La3RhTe2 (I4/mmm), on the lattice of La3RhSe2 | r²SCAN | average nearest-neighbor distance: 2.858 Å | mean distance between the tellurium site and the 6 closest atoms: 3.143 Å
MoIr (Pnma) | PET-OMAD-S (machine-learned potential) | relative energy E_rel (reference: Pmma structure): 34.18 meV/atom